harmonic transition-state theory on rev-vdW-DF2 gives the surface reaction SiH2OH_ads → SiHOH_ads + H_ads on single-crystal Mo(110) (remark: this method missed its lab check on barriers) a 200 °C forward rate constant, log10(k/s⁻¹) of 12.9, a 300 °C forward rate constant, log10(k/s⁻¹) of 13.0, a 400 °C forward rate constant, log10(k/s⁻¹) of 13.1 and a log10 kb (s⁻¹ per site, unit coverages) at 300 °C of 8.7.
scalar-relativistic r2SCAN gives a pair of neutral N and W atoms in vacuum (μ < 0 if W is δ−, lowest-energy electronic solution found) a dipole moment with the atoms 0.2 Å apart of -1.05 D, a dipole moment with the atoms 0.25 Å apart of -1.45 D, a dipole moment with the atoms 0.3 Å apart of -2.01 D, a dipole moment with the atoms 0.35 Å apart of -2.20 D, a dipole moment with the atoms 0.4 Å apart of -1.72 D and a dipole moment with the atoms 0.45 Å apart of -1.36 D.
harmonic transition-state theory on rev-vdW-DF2 predicts that Mo(NH3)I* decomposition to Mo(NH2)I* + H* over Mo/N-terminated β-Mo2N(001) (remark: this method missed its lab check on barriers) has a 200 °C forward rate constant, log10(k/s⁻¹) of 5.1, a 300 °C forward rate constant, log10(k/s⁻¹) of 6.3 and a 400 °C forward rate constant, log10(k/s⁻¹) of 7.1.
ωB97M-V//r2SCAN+rVV10 predicts that an inhibitor layer of imidazole (bound by imidazole → imidazole*) on amorphous SiO2 film surface with an areal OH density of 4.1/nm² (1.45 nm² supercell) (remark: r2SCAN+rVV10 missed its lab check on layers' densities and losses; one patch of a glass that a learned potential made; the slab has a lower form; this layer may not form) has a ΔE_rxn per added molecule, 0 → 0.7 nm⁻² of -1.26 eV, a ΔE_rxn per added molecule, 0.7 → 1.4 nm⁻² of -0.90 eV, a ΔE_rxn per added molecule, 1.4 → 2.1 nm⁻² of -1.03 eV, a ΔE_rxn per added molecule, 2.1 → 2.8 nm⁻² of -1.03 eV, a ΔE_rxn per added molecule, 2.8 → 3.4 nm⁻² of -0.88 eV and a ΔE_rxn per added molecule, 3.4 → 4.1 nm⁻² of -0.94 eV.
transition-state theory on CCSD(T)//PBE0-D3(BJ) gives the gas-phase reaction SbH2(NMe2) → SbH + HNMe2 (remark: not checked against measurements; the products need a change of spin) a log10 k_uni (s⁻¹) in the high-pressure limit at 200 °C of -4.9, a log10 k_uni (s⁻¹) in the high-pressure limit at 300 °C of -1.7 and a log10 k_uni (s⁻¹) in the high-pressure limit at 400 °C of 0.5.
HISS gives the chlorine-on-oxygen substitutional defect in InGaZnO4 (amorphous, low density, 4.75 g/cm³) (oxygen site, original nearest neighbors: Ga 1.81 Å, In 2.05 Å, In 2.21 Å) (remark: a learned potential made the glass; not checked against measurements; one site in one model; may include the glass's own relaxation; the ion has left its site, so it's more like an interstitial near a neutral vacancy) a transition level ε(+/-) measured down from the CBM of 0.47 eV.
DFT-r2SCAN gives the asymmetric 40.5° grain boundary (5 -14 3)/(-5 -13 6) (Σ23) in fcc Cu an area-normalized excess volume of 0.26 Å and a minimum Cu-Cu internuclear distance of 2.27 Å.
HSE06 on r2SCAN geometries predicts that an O atom (bonded to 4 In at 2.13 to 2.19 Å) in amorphous indium-gallium oxide (3:1 In:Ga) (melt-quench model no. 3, without defects) (remark: such values missed their lab check; a learned potential made the glass) has a nuclear quadrupole coupling constant C_Q of ¹⁷O of -1.53 MHz.
ωB97M-V//ωB97X-D3(BJ) gives SiHClBr2⁻(g) → SiClBr2(g) + H⁻(g) (remark: not checked against measurements) a D(0 K) of 3.87 eV.
DFT-r2SCAN predicts that interstitial C at the metastable form of the coincidence interface of C54 TiSi2(001) with N-terminated TiN(111) (one solute atom per 1.38 nm², matched at 7:19 surface cells, rotated by 4.2°, TiN strained by -3.1% and -3.6%, with a the shortest axis and c the longest) (remark: not checked against measurements; an idealized interface, with no sites tried inside the TiN; the clean interface may be only metastable; the fracture surfaces are metastable; the host has moments that may be an artifact; the conductor would break within itself first) has an EFS^seg, bulk TiSi2 interstitial site to TiSi2 fracture surface (negative if bound) of -2.14 eV.
DFT-r2SCAN predicts that an O vacancy near the interface of SiO2 on the polar faces of Al0.25Ga0.75N (1.0 Å into the amorphous SiO2 from interface 1, the metal face, (0001), of Al0.25Ga0.75N against SiO2, total charge 0, reaction: the O vacancy + H2 → 2 H on its cations) (remark: one path at one site in one model; the reactants have a lower arrangement; only H's modes are counted; not checked against measurements) has a forward-barrier shift from zero-point motion with hydrogen of -0.049 eV, a ΔZPE of the forward barrier for D of -0.035 eV, a zero-point vibrational energy correction to the reverse activation barrier, ordinary hydrogen (¹H) of -0.073 eV, a change in reverse barrier height due to zero-point energy, D case of -0.052 eV, a ΔZPE of reaction for H of 0.024 eV and a ZPE correction to the reaction energy (D) of 0.017 eV.
DFT-PBEsol predicts that wurtzite-type AlN substituted with beryllium on 6.25% of the cation sites and compensating nitrogen vacancies on 2.08% of the nitrogen sites (zero pressure, single Al45Be3N47 SQS realization, uniform (no nucleation or domain walls) switching through the layered hexagonal structure) (remark: not checked against measurements) has a polarisation switching barrier of 158.3 meV per formula unit, an energy difference between the reversed and initial states at fixed dopant positions of -0.5 meV per formula unit and a c-axis spontaneous polarization, half the polarization change on switching of 129.2 μC/cm².
DFT-r2SCAN gives rock salt AlN with La on 4.17% of the cation sites (stress-free, one quasi-random Al46La2N48 cell) (remark: not checked against measurements) a cell parameter a of 4.120 Å.
HSE06 (relaxed in HSE06) gives interstitial H in a non-crystalline In-Ga-Zn mixed oxide (In:Ga:Zn = 5:1:6 by moles of metal) (162-atom cell, configuration 3, Fermi energy at the conduction band edge, ½H2 reference) (remark: a learned potential made the glass; the activation energy is too high, to judge by measurements) a formation energy of the most stable site plus percolation barrier for migration, charge +1 of -0.07 eV.
PBE0-D3(BJ)//ωB97X-D3(BJ) predicts that the gas-phase dissociative ionization e⁻ + IrCp(CO)(py) → IrCp(py)⁺ (rearranged) + CO + 2 e⁻ (py: pyridine) (remark: not checked against measurements) has a thermochemical threshold Eth(0 K) of 8.04 eV.
ωB97M-V/SMD//B3LYP-D4 gives the aqueous-phase reaction between SiH2(CH3)(SiH2OH) and H2O2 forming SiH2(CH3)(OSiH2OH) and H2O (solutes in molecular (undissociated) form, 1 M in pure water, implicit solvation only) (remark: checked against only a few measurements) a free energy of reaction ΔGr (T = 25 °C) of -550.2 kJ mol⁻¹ and a ΔE_elec of reaction of -566.6 kJ mol⁻¹.
r2SCAN+rVV10 gives a N-site vacancy defect within a 180° ferroelectric domain wall lying in the (11-20) plane of wurtzite AlN (armchair-type IDB, defect with net charge +3e, defect coverage of one per 107 Å², planar wall displacement) (remark: not checked against measurements) a domain-wall motion barrier without the defect, for the same wall area of 2.042 eV.
optB88-vdW//rev-vdW-DF2 predicts that TiCl2 adsorbed on N/Ti-terminated TiN(100) (remark: the same calculation in rev-vdW-DF2 missed its lab check) has an energy of formation from Ti(s), HCl(g) and H2(g) of -4.03 eV.
HISS predicts that a regular Si-Si bond with added F near the interface of SiO2 on Si(001) (0.2 Å into the a-SiO2 from interface 2) (remark: one site in one model; the passivant doesn't stay bonded at the defect; not checked against measurements) has a detachment energy of fluorine as a free atom, with the charge state staying at 0 of 3.31 eV and a binding energy relative to an isolated F atom with the Fermi level at the Si conduction band minimum (positive = bound) of 4.01 eV.
PBEsol on r2SCAN+rVV10 geometries predicts that substitutional La on the Zr site with a paired O vacancy at the 180° domain boundary on the (010) plane in polar Pca2₁ ZrO2 (X2^- mode changes sign across the DW, polar layers unshifted (locally Pbca), q = +1, pair at (0, 0, 0) and (0.25, -0.25, 0.25) in the nonpolar reference cell, O_3c site, 1 pair/54 Å² of DW, DW motion by O shifts across the cation plane) (remark: not checked against measurements) has a domain-wall motion barrier without the defect, for the same wall area of 0.650 eV.
LAK on r2SCAN geometries predicts that a Zn atom (neighbours O at 1.89, 1.98, 2.03 and 2.06 Å; H at 1.98 Å; nearest metal Zn at 2.95 Å; 1.98 Å from the defect) at interstitial H (charge 0; as H on metal; nearest metals Zn at 1.8 Å, Zn at 2.0 Å, In at 2.3 Å, In at 3.0 Å and Zn at 3.1 Å) in amorphous indium-zinc oxide (1:3 In:Zn) (remark: a learned potential made the glass; the structure isn't a minimum in HSE06; this form is never the stable one in HSE06) has a local s spin magnetization inside the PAW sphere of -0.007 electrons, an atomic p spin population (PAW sphere) of -0.001 electrons and an atomic d spin population ρd within the PAW radius of 0.031 electrons.
ωB97M-V//ωB97X-D3(BJ) predicts that electron-impact cracking of PtBr(CO) gas to Pt(CO)⁺ + Br + 2e⁻ (remark: not checked against measurements) has a thermochemical threshold Eth(0 K) of 11.62 eV.
LAK on r2SCAN+rVV10 geometries gives 2H-WSe2:Re (P63/mmc, [Re] = 6.7×10²⁰ cm⁻³, 4.17% of W sites) (bulk layered crystal, periodic array of neutral dopants, at the undoped r2SCAN+rVV10 lattice, site symmetry mm2, no spin-orbit coupling) (remark: not checked against measurements; another form is close in energy, and other methods may prefer it) a VBM energy of the doped crystal relative to the pristine VBM, after alignment at the host cores of -0.034 eV, a VBM spectral weight of 96 %, a fraction of the valence band edge state on rhenium of 4.7 %, a spin splitting at the top of the valence band (E_minority − E_majority) of 0.054 eV, a doping-induced conduction band edge shift (aligned at the host cores) of -0.011 eV and a conduction-band-edge spectral weight after doping of 84 %.
HSE06 + one-dimensional multiphonon theory gives silver on the hafnium site in monoclinic hafnia (total spin moment of 0 μB in the -1 charge state and 1 μB in the -2 charge state) (remark: the host also self-traps holes; other routes probably dominate; such values missed their lab check badly, and real capture can be far faster) a direct multiphonon hole capture cross-section at room temperature, charge state -2 of 2.2e-16 cm², a direct multiphonon hole capture cross-section at 150 K, charge state -2 of 1.2e-16 cm², a direct multiphonon hole capture cross-section at 450 K, charge state -2 of 4.6e-16 cm², a direct multiphonon hole capture coefficient at room temperature for the defect in charge state -2 of 1.4e-09 cm³/s and a thermal activation energy of σp near 300 K, hole capture by the defect in charge state -2 of 0.04 eV.